Computed values

Q: What does r2SCAN give for NbTaK2O6 [No. 160]?
A: The V/N is 13 Å^3/atom.

Q: What does r2SCAN+D4 give for Pt2BrCl3 [P21]?
A: The V/N is 24 Å^3/atom.

Q: What does r2SCAN give for GaLaSb2 [No. 20]?
A: The V/N is 28 Å^3/atom.

Q: What does r2SCAN+U give for Mn2V3O8 [R-3]?
A: The V/N is 11 Å^3/atom.